{"formula": "Br adatom on OH/H-terminated Si(100)-(2×1) (one of each per dimer, all OH on the same side of the row)", "case": "coverage of 0.85 × 10¹⁴ cm⁻²", "xc": "r2SCAN+rVV10", "remark": "a self-trapped state could be lower; the gap nearly closes, so it's sensitive to the cell and method", "Bader net charge on the adsorbed molecule or its fragments [e]": -0.65, "vacuum level shift upon adsorption [eV]": 1.05, "size of the Hirshfeld-partitioned spin moment on the adsorbed species [μ_B]": 0.04}
{"formula": "amorphous indium-gallium oxide (1:1 In:Ga)", "case": "O atom (neighbours Ga at 1.89 Å (which has 3 O), Ga at 1.93 Å (5 O), Ga at 1.94 Å (4 O); 3.05 Å from the defect) at an O vacancy (charge +1; the missing O was bonded to 3 Ga; nearest metals Ga at 1.8 Å, Ga at 2.5 Å, Ga at 2.7 Å, In at 3.0 Å and Ga at 3.3 Å)", "xc": "r²SCAN", "remark": "a learned potential made the glass; it may ionize in a larger cell; this form is never the stable one in HSE06", "s-orbital spin population in the atom's PAW sphere [electrons]": 0.008, "np↑ − np↓ within the atomic PAW sphere [electrons]": 0.034}
{"formula": "bixbyite indium oxide", "case": "Cr_In defect, charge +1, spin 1, on the In site with 6 O at a mean 2.19 Å, about C2 symmetry, nucleus: In with 6 O at 2.16 to 2.30 Å, 3.79 Å from the atom with the most spin, mean of 2 alike", "xc": "r2SCAN on HSE06 geometries", "remark": "the isotropic part lacks core polarization", "isotropic hyperfine coupling constant a_iso for ¹¹⁵In [MHz]": 13.3, "¹¹⁵In dipolar hyperfine coupling T (A∥ = A_iso + 2T) [MHz]": 0.49}
{"formula": "gas-phase reaction GeMe3(NMe2) → GeHMe3 + MeN=CH2", "xc": "transition-state theory on CCSD(T)//PBE0-D3(BJ)", "remark": "not checked against measurements", "base-10 logarithm of the high-pressure limiting rate constant (in s⁻¹) at 200 °C": -24.5, "base-10 logarithm of the high-pressure limiting rate constant (in s⁻¹) at 300 °C": -17.8, "base-10 logarithm of the high-pressure limiting rate constant (in s⁻¹) at 400 °C": -13.2}
{"formula": "adsorbed Mo(CO)6 on a bare β-Mo2N (001) surface", "case": "intact molecule, surface coverage 0.69 nm^-2", "xc": "rev-vdW-DF2", "remark": "the surface is metastable, as it has a lower form; at best metastable, as a reacted form is lower in r2SCAN+rVV10", "shortest adsorbate Mo–surface Mo bond length [Å]": 2.88}
{"formula": "one Cu atom on free-standing monolayer 1H-MoS2 with Nb in place of one Mo", "xc": "RPBE on r2SCAN+rVV10 geometries", "remark": "not checked against measurements", "energy barrier for passing through the monolayer from the landing site [eV]": 5.09}
{"formula": "monoclinic (P21/c) ZrO2 with Ca on 3.12% of the cation sites and Nb on 6.25% of the cation sites", "case": "stress-free, one quasi-random Zr29Nb2CaO64 cell", "xc": "r2SCAN+rVV10", "effective coordination number of oxygen": 3.4, "mean O bond length [Å]": 2.136}
{"formula": "diffusion of the Sc vacancy in bulk L12 Al3Sc", "xc": "PBEsol", "remark": "not checked against measurements", "migration energy [eV]": 3.52}
{"formula": "clean (111) surface of rhodium", "case": "O atom (bonded to H and C, and to Rh of the surface) of intact adsorbed MeOH, coverage 1.01 × 10¹⁴ cm⁻²", "xc": "r2SCAN ΔSCF on r2SCAN+rVV10 geometries", "remark": "not checked against measurements", "core-level O 1s binding-energy shift (relative to O bonded to H and C in gaseous MeOH, after adding the adsorbate-free surface's work function) [eV]": -0.97, "initial-state part of the O 1s shift (relative to O bonded to H and C in gaseous MeOH, after adding the adsorbate-free surface's work function) [eV]": 2.48, "final-state (screening) part of the O 1s shift (relative to O bonded to H and C in gaseous MeOH, after adding the adsorbate-free surface's work function) [eV]": -3.45}
{"formula": "amorphous In-Ga-Zn oxide (In:Ga:Zn = 2:1:3)", "case": "In atom (bonded to 5 O at 2.03 to 2.19 Å), defect-free, quenched sample 2", "xc": "LAK on r2SCAN geometries", "remark": "such values missed their lab check, which had only other elements; a learned potential made the glass", "¹¹⁵In nuclear quadrupole coupling constant (C_Q) [MHz]": -326}
{"formula": "amorphous mixed oxide of indium, gallium and zinc in the atomic proportions 5:1:6", "case": "Ga atom (bonded to 4 O; 3.94 Å from the defect) at an O vacancy holding one H (charge -1; as H on metal; the missing O was bonded to 2 In and 2 Zn; nearest metals Zn at 2.0 Å, Zn at 2.1 Å, In at 2.1 Å, In at 2.3 Å and In at 3.7 Å)", "xc": "HSE06 on r2SCAN geometries", "remark": "such values missed their lab check; a learned potential made the glass; metals trap two of the electrons, and in HSE06 such forms are almost never as stable as charge +1; includes a lasting rearrangement of the glass", "⁷¹Ga QCC (C_Q) [MHz]": 13.7}
{"formula": "gaseous SiCl3(NHMe)", "case": "name: trichloro(methylamino)silane", "xc": "ωB97M-V without VV10//ωB97X-D3(BJ)", "remark": "not checked against measurements", "mean static electronic polarizability ⟨α⟩ [Å³]": 12.6}
{"formula": "solid Pb(Me)4", "case": "molecular crystal, space group Pa-3, 8 formula units per primitive cell", "xc": "r2SCAN-D4//rev-vdW-DF2", "remark": "the same calculation in rev-vdW-DF2 missed its lab check on differences between like compounds; melting and decomposition are ignored; this method overstates metal-organics' vapor pressures, on average over tenfold; the crystal has an imaginary mode", "log10 VP (Pa, -125 °C)": -2.0, "log10 VP (Pa, -75 °C)": 2.2, "log10 VP (Pa, -25 °C)": 4.7, "log10 VP (Pa, 25 °C)": 6.3, "T_subl at p_sat = 1 Torr [K]": 197}
{"formula": "gaseous LaCp3(PMe3)", "xc": "PBE0-D3(BJ)", "molecular dipole [D]": 4.24, "E_HOMO [eV]": -5.65, "computed HOMO/LUMO gap, ΔEH-L [eV]": 5.17, "E_ZPVE [kJ/mol]": 957.4, "S⦵(298 K) [J/(mol K)]": 646, "strongest infrared absorption peak, harmonic wavenumber [cm^-1]": 772}
{"formula": "Fe_S point defect in suspended monolayer 2H-MoS2", "xc": "dielectric-dependent range-separated hybrid r2SCAN", "thermodynamically stable charge state with the Fermi level at mid-gap [e]": 0.00, "largest stable q (signed) [e]": 1, "lower end of the range of stable charges [e]": -1}
{"formula": "Ir_6 cluster on the clean α-MoO3(010) surface", "case": "adsorption only, no surface reaction", "xc": "r2SCAN+rVV10", "remark": "this method missed its lab check; the flat form isn't level", "energy of the heaped or upright form less the flat-lying form [eV]": -0.09}
{"formula": "gaseous HfHCl⁻", "case": "doublet, anion of: chlorohydridohafnium", "xc": "ωB97X-D3(BJ)", "ZPE correction [eV]": 0.108}
{"formula": "(CH3)3CNH ligand loss from Ta((CH3)3CNH)(NH2)* to give Ta(NH2)* and (CH3)3CNH* on the N-terminated ε-TaN(10-11) surface", "xc": "harmonic transition-state theory on rev-vdW-DF2", "remark": "this method missed its lab check on barriers", "log10(k1/s⁻¹), forward step, T = 200 °C": 5.4, "log10(k1/s⁻¹), forward step, T = 300 °C": 6.8, "log10(k1/s⁻¹), forward step, T = 400 °C": 7.8, "base-10 logarithm of the per-site reverse rate constant in s⁻¹ at 300 °C and unit coverages": 6.9}
{"formula": "α-alumina", "case": "(O_i + O_i) complex, charge -1, spin 1/2, about C1 symmetry, nucleus: O with 3 Al at 1.82 to 1.92 Å and 1 O at 1.90 Å, part of the defect, 1.9 Å from the atom with the most spin", "xc": "HSE06", "remark": "this charge is never the stable one", "Np↑ − Np↓ in the atom's PAW sphere [electrons]": 0.391}
{"formula": "low-density amorphous InGaZnO4 (4.75 g/cm³)", "case": "In atom (bonded to 5 O; 3.77 Å from the defect) at an O vacancy (charge 0; the missing O was bonded to 2 In and 1 Ga; nearest metals In at 1.7 Å, Ga at 1.7 Å, In at 1.8 Å, Zn at 3.4 Å and In at 3.8 Å)", "xc": "HSE06 on r2SCAN geometries", "remark": "such values missed their lab check, which had only other elements; a learned potential made the glass", "¹¹⁵In nuclear quadrupole coupling constant (C_Q) [MHz]": -45}
{"formula": "cubic RuAl (ruthenium aluminide)", "sg": "Pm-3m, No. 221", "case": "random distribution of F on the Ru sublattice, 6% of Ru sites, equivalent to 2.8 per 100 total lattice sites", "xc": "LDA on PBEsol geometries", "remark": "many defects may have changed form on relaxing", "N(EF) [states/(eV atom)]": 0.77}
{"formula": "extra Co atom in porous organosilicate glass (SiCOH) with two methyl groups to three Si", "case": "mean over the most stable site of each cell", "xc": "PBEsol on r2SCAN geometries", "remark": "not checked against measurements; the glass is a bond-switching model", "(2+/+) double donor level above the valence band [eV]": 0.95}
{"formula": "beta-Si3N4", "sg": "P63/m", "case": "Cd on Si's site, net spin 1 μB at charge +1 and 2 μB at charge 0", "xc": "DD-r2SCAN", "remark": "the spin is unsure; a lower electronic state was found; such values missed their lab check", "vertical emission energy for radiative electron capture at charge state +1 [eV]": 2.33, "vertical absorption energy for exciting a valence band electron to the defect at charge +1 [eV]": 4.62}
{"formula": "α-cristobalite SiO2(101) surface with 4.9 single silanol groups/nm²", "case": "reaction O-SiH2I* + H → O-SiH2* + HI (ligand's removal by a hydrogen atom; following O-H* + SiH2I2 → O-SiH2I* + HI; the grafted Si is bonded to one O of the surface), lateral cell size 1.63 nm²", "xc": "RPBE//r2SCAN+rVV10", "remark": "not checked against measurements; no other adsorption site was searched", "ΔE_ads of the pre-reaction complex (negative when bound) [eV]": 0.08}